DFT results

HSE06 predicts that BaBr6LaTl [P-6] has a computed band gap of 4.6 eV.
HSE06 predicts that LiRbS [P4/nmm] has a computed band gap of 3.8 eV.
HSE06 predicts that PbO [P213] has a computed band gap of 3.1 eV. Experimentally, PbO (phase not stated) has a band gap of 2.8 eV.
r2SCAN gives Ga2Te3 [Cc] a computed band gap of 1.1 eV. When Ga2Te3 (sphalerite, F-43m) is measured, the band gap is 1.35 eV (298 K).
r²SCAN+D4 predicts that AgC2O6Rh [P-31c] has a computed band gap of 1.9 eV.
r2SCAN gives ordered Cs0.5Rb0.5O [P63/mmc] a computed band gap of 2.1 eV.
HSE06 predicts that ordered InSe0.5S0.5 [C2/c] has a computed band gap of 0.8 eV.
G0W0 with spin-orbit coupling gives GaAsP2O8 [C2] a computed band gap of 6.9 eV.
r²SCAN+rVV10 gives PdS4Se2Zr2 [C2/m] a computed band gap of 0.0 eV.
r2SCAN gives CCr2N3Ti2 [P4/mmm] a computed band gap of 0.0 eV.
HSE06 gives Ca3H2Sn [Cmcm] a computed band gap of 0.6 eV.
r2SCAN predicts that C2LuMn [Pnma] has a computed band gap of 0.0 eV.
HSE06 gives SnSbTe2Cl [R3m] a computed band gap of 1.2 eV.
r2SCAN predicts that AlCOSc [P3m1] has a computed band gap of 1.5 eV.
HSE06 gives inverse spinel dizinc stannate [Imma] a computed band gap of 2.8 eV.
PBEsol predicts that H2Pd2RhSc [I-4m2] has a computed band gap of 0.0 eV.
DD-RSH-CAM with spin-orbit coupling gives KICl2 [Pnnm] a computed band gap of 4.7 eV.
GW (G0W0 from r²SCAN) predicts that O3RhSc [R3c] (start: r²SCAN) has a computed band gap of 2.4 eV.
r²SCAN+D4 gives Cl3CuF3Nb [R3] a computed band gap of 1.4 eV.
r2SCAN gives MnNi2Sc [Fm-3m] a computed band gap of 0.0 eV.
r2SCAN gives B4CaCr [Cmmm] a computed band gap of 0.1 eV.
HSE06 gives Cs2Se2Te [Imm2] a computed band gap of 1.4 eV.
HSE06 gives LiNbRhAl [F-43m] a computed band gap of 0.6 eV.
HSE06 predicts that AlAs4CuGeSi [I-4] has a computed band gap of 1.0 eV.